## rhombohedral Na2NbO6Ta (#146), under an applied pressure of 4 GPa
DFT-r2SCAN results
volume per atom: 12 Å3/atom

## rhombohedral CCrHfN (#160)
SevenNet-l3i5 (machine-learned potential) results
remark: not the ground state
volume per atom: 11 Å3/atom